Computed values

Crystal  Space group  System  Method  Result
K16Na16TiO3(TeO3)15  #143  -  DFT-r2SCAN  E_f -1.6 eV per atom
AgAlTeS  #24  (110) surface plane  DFT-r2SCAN  surface energy γ 0.4 J/m²